compound, case, theory, remark, E_abs(S) relative to gas-phase H₂S minus H₂ (negative = energetically favorable) [eV], energy with respect to surface-adsorbed S [eV]
S in a subsurface interstitial site below the Al-terminated (110) face of TiAl in the γ phase, "indices of the four-atom cell, 1.5 S atoms/nm², most stable site up to 2.15 Å deep", BEEF-vdW on rescaled rev-vdW-DF2 geometries, "the same calculation in rev-vdW-DF2 missed its lab check on pure metals; metastable, as a structure with a displaced host atom lies lower", 0.32, 2.43